CaNi5 in P6/mmm was studied in PBE, where its enthalpy of formation equals -0.11 eV per atom. Within rVV10, zinc-blende BP in F-43m is found to have an enthalpy of formation of -0.43 eV per atom. In the lab, it shows a formation enthalpy of -115.5 kJ/mol (cubic, 298 K). trigonal Ga₂InLuO₆ in P-3m1, trigonal was studied in r2SCAN, where its enthalpy of formation equals -2.47 eV per atom. tetragonal PbZrSr₂O₆ in P4/mmm, tetragonal was studied in revPBE (remark: doubtful: it includes the strain energy of another functional's geometry), where its enthalpy of formation equals -2.27 eV per atom. Within PBE, cubic TiNiLa₂O₆ in Fm-3m, cubic (remark: not the ground state; doubtful: it includes the strain energy of another functional's geometry) is found to have an enthalpy of formation of -2.78 eV per atom. Within MACE-MPA-0+D3(BJ) (machine-learned potential), tetragonal SrSnO3 in I4/mcm is found to have an enthalpy of formation of -2.51 eV per atom. Within PBE, monoclinic copper germanium sulfide is found to have an enthalpy of formation of -0.33 eV per atom. As measured, it has a formation enthalpy of -213.7 kJ/mol, or -0.3691 eV/atom (298 K, EMF). Within SevenNet-0 (machine-learned potential), Nb₂CSn MAX phase in P6₃/mmc, hexagonal is found to have an enthalpy of formation of -0.47 eV per atom.